{"compound": "individual Y atom on a free-standing 1H-MoTe2 membrane with a single-atom Mo vacancy", "system": "at its energetically most favourable site", "method": "r2SCAN+rVV10", "distance from the sheet's mid-plane [Å]": 0.00, "Bader partial charge of yttrium [e]": 1.66, "μ_Y (Hirshfeld) [μ_B]": 0.15, "total magnetic moment [μ_B]": 3, "distance of closest approach between Y and Te atoms [Å]": 2.94}
{"compound": "Sr adatom on free-standing 1H-MoS2 monolayer with a θ = 21.8° 5-7 tilt GB featuring S-S bonds", "system": "at the first-order saddle point of the penetration path", "method": "r2SCAN+rVV10", "distance from the sheet's mid-plane [Å]": 0.00, "Bader partial charge of strontium [e]": 1.22, "μ_Sr (Hirshfeld) [μ_B]": 0.10, "total magnetic moment [μ_B]": 2, "distance of closest approach between Sr and S atoms [Å]": 2.69, "distance of closest approach between Sr and Mo atoms [Å]": 2.77}
{"compound": "one Cl atom + pristine 1L-WSe2 (1H phase, no substrate)", "system": "atom at the site where it lands", "method": "r2SCAN+rVV10", "distance from the midplane of the sheet [Å]": 4.14, "AIM atomic charge q(Cl) [e]": -0.41, "local moment of Cl in the PAW sphere [μ_B]": 0.38, "distance from the guest Cl to the nearest Se atom in the sheet [Å]": 2.58, "maximum displacement magnitude u_max among sheet atoms [Å]": 0.06, "total spin magnetic moment [μ_B]": 1}
{"compound": "single Sc atom on freestanding 1H-WSe2 monolayer with two adjacent Se column vacancies (four Se atoms missing)", "system": "at its energetically most favourable site", "method": "r2SCAN+rVV10", "distance from the sheet's mid-plane [Å]": 2.04, "Bader partial charge of scandium [e]": 1.54, "μ_Sc (Hirshfeld) [μ_B]": 0.06, "total magnetic moment [μ_B]": 1, "distance of closest approach between Sc and Se atoms [Å]": 2.58, "distance of closest approach between Sc and W atoms [Å]": 2.79}